Computed values

1. orthorhombic CrZn₃As₂Cl₂ (Cmm2, No. 35): LDA calculated bandgap 0.00 eV
2. rhombohedral TiYSc₂O₆ (R32, No. 155): SevenNet-l3i5+D3(BJ) (machine-learned potential) average volume per atom 12.1 Å³ per atom
3. orthorhombic Sn₃SSe₂ (Cmmm, No. 65), +1.2% shear strain between [100] and [001]: GGA-PBEsol mean nearest-neighbour (NN) spacing 2.919 Å, smallest first-neighbour distance of selenium 2.938 Å, largest Se–ligand distance in the first coordination shell 3.023 Å
4. monoclinic NbVO₅ (Cm, No. 8), +3% biaxial strain in the (001) plane: PET-OMAD-S (machine-learned potential) E_strained − E_unstrained 20.59 meV per atom, avg. in-plane stress (+ = tension) 6.836 GPa
5. rhombohedral Mg₂TiSiO₆ (R3, No. 146), at 6 GPa: GGA-PBE lattice constant a 4.918 Å, lattice parameter c 13.50 Å, density ρ 3.884 g/cm³, mean nearest-neighbour (NN) spacing 1.856 Å, smallest first-neighbour distance of titanium 1.886 Å, largest Ti–ligand distance in the first coordination shell 2.057 Å
6. tetragonal LiBiO₂ (P4mm, No. 99), +4.5% biaxial strain in the (100) plane, other dimensions held: PBE+D3(BJ) lowest zone-center optical phonon frequency (negative if imaginary) 196.5 1/cm, average electronic part of the relative permittivity 6.276, isotropically averaged refractive index n(λ → ∞) 2.505
7. rhombohedral ordered Sc₀.₅Ga₀.₅N (R3̄m, No. 166), on the lattice of ScInN2: GW (G₀W₀@PBE) calculated bandgap 2.21 eV
8. rhombohedral ScBi₂GaO₆ (R3̄, No. 148), -1% biaxial strain in the (0001) plane: r²SCAN calculated bandgap 3.04 eV